Simulation summary

crystal & space group & system & theory & result \\
\hline
(001)-oriented intermetallic Ti2FeNiSn2 surface & #115 & - & r²SCAN & surface energy per unit area 1.7 J m-2 \\
Be2PN3 & Cmc21 & - & r2SCAN+rVV10 & ΔHf -1.2 eV/atom \\
Ba3SnS (barium tin sulfide) & #161 & - & G0W0 from r2SCAN & fast impact-ionisation onset E_onset (electrons, G0W0) 2 eV; onset of fast hole impact ionization (II) in one-shot GW 6.0 eV; G0W0 quasiparticle lifetime of electrons 15 eV above the conduction band minimum 0.32 fs; theoretical Eg (G0W0, as used in the ionization rates) 1.15 eV \\
AgLaCaSeS2 & #160 & - & Meep, on r2SCAN with the gap of HSE06 & wire-grid polarizer extinction ratio at 248 nm 34.4 dB; wire-grid polarizer transmittance at 248 nm 43 % \\
intermetallic Rb3Ag & #11 & wavelength: 633, thickness: 10 & r²SCAN & plasma energy (minimum over polarisation directions) 2.01 eV; plasma frequency anisotropy ωp,mid/ωp,max along the principal axes 0.74; width of the transparency window above the lowest plasmon 14.79 eV; power reflection coefficient at 633 nm 48 %; plasmonic quality factor −ε1/ε2 at 633 nm 0.99; CIE L* 71 \\
YIn2S4 (yttrium indium sulfide) & #74 & - & r2SCAN+rVV10 & density 4.28 g cm⁻³; energy relative to the most stable decomposition products 106 meV per atom; atomisation energy per atom 4.38 eV/atom; density of states at the Fermi level 0.31 per eV per atom \\
Sc2Ge2SeS4 & #164 & - & r²SCAN & theoretical bandgap 1.1 eV \\
LiIr3O8 & Cmmm & - & r²SCAN & volume per atom 10 Å³ per atom \\